## NaSbO2(OH)2 (P21/c)
r2SCAN+rVV10 results
B_0: 90 GPa

## tetragonal palladium fluoride (PdF4) (#109)
r2SCAN+rVV10 results
calculated bandgap: 1.3 eV

## orthorhombic GdSeCl (#59)
r2SCAN+rVV10 results
ρ_calc: 5.15 g/cm³
signed distance to the hull of all other phases (positive above): 40 meV atom⁻¹
cohesive energy (E_coh): 5.13 eV per atom

## triclinic S2OCl6 (#1)
r2SCAN+D4 results
ρ_calc: 1.88 g/cm³

## orthorhombic cesium indium aluminum hydride (Cs2InAlH6) (#63)
HSE06 hybrid DFT results
calculated bandgap: 1.4 eV

## monoclinic intermetallic YNi2Sn2 (#11)
GGA-PBE results
calculated bandgap: 0.0 eV

## rhombohedral lithium barium tin oxide (Li6BaSnO6) (#166)
GGA-PBE results
ρ_calc: 4.39 g/cm³
signed distance to the hull of all other phases (positive above): 16 meV atom⁻¹
cohesive energy (E_coh): 4.35 eV per atom

## monoclinic lutetium tin bromide (Lu2SnBr8) (#12)
HSE06 hybrid DFT results
calculated bandgap: 3.4 eV

## trigonal bismuth manganese telluride (BiMn5Te8) (#156)
HSE06 hybrid DFT results
calculated bandgap: 0.9 eV

## MoO3 (P1), no spin
r2SCAN+rVV10 results
ρ_calc: 4.38 g/cm³
cohesive energy (E_coh): 5.67 eV per atom
experiment: MoO3 (Pnma): density = 4.7 g/cm³ (given as relative density); MoO3 (rhombic, Pnma): cohesive energy = 5.5367 eV per atom (0 K)

## rhombohedral yttrium oxide (Y2O3) (#167), compare: structure
LDA against the same structure results
relative energy ΔE_LDA with respect to the trial's reported lower-energy structure: 51 meV atom⁻¹

## Tl2WO4 (C2/m)
GGA-PBE results
ρ_calc: 7.15 g/cm³
signed distance to the hull of all other phases (positive above): 5 meV atom⁻¹
cohesive energy (E_coh): 5.21 eV per atom
experiment: Tl2WO4 (hexagonal): density = 7.854 g/cm³

## hexagonal intermetallic Ce3TiBi5 (#193)
r2SCAN+rVV10 results
V/N: 29 Å³/atom

## CdPO3F (R-3)
r2SCAN+rVV10 results
ρ_calc: 4.33 g/cm³
signed distance to the hull of all other phases (positive above): 54 meV atom⁻¹
cohesive energy (E_coh): 4.62 eV per atom

## rhombohedral intermetallic Cs3Au3Bi2 (#166)
r2SCAN+rVV10 results
B_0: 19 GPa

## tetragonal intermetallic Hf5Os4Pd (#123)
GGA-PBE results
heat of formation: -0.6 eV per atom

## triclinic Li2V(PO4)F2 (#2), element: Li
r2SCAN+U results
energy above hull after full Li removal: 51 meV atom⁻¹

## MnNi4In (F-43m)
r2SCAN meta-GGA results
ρ_calc: 8.80 g/cm³
cohesive energy (E_coh): 4.17 eV per atom
total DOS at the Fermi energy: 0.603 per eV per atom

## orthorhombic lanthanum ruthenium boride (La3Ru8B6) (#69)
r2SCAN meta-GGA results
V/N: 14 Å³/atom

## monoclinic BeMnSiO4 (#7)
GGA-PBE results
V/N: 11 Å³/atom

## tetragonal barium holmium zinc oxide (BaHo2ZnO5) (#140)
GGA-PBE results
heat of formation: -2.8 eV per atom

## RbTaO2(SeO4) (P21/m)
HSE06 hybrid DFT results
calculated bandgap: 5.0 eV

## hexagonal tungsten nickel boride (W2Ni3B) (#194)
r2SCAN meta-GGA results
V/N: 11 Å³/atom

## hexagonal potassium tungsten molybdenum telluride (K2W3Mo3Te6) (#174)
r2SCAN+rVV10 results
ρ_calc: 7.54 g/cm³
signed distance to the hull of all other phases (positive above): -2 meV atom⁻¹
cohesive energy (E_coh): 4.77 eV per atom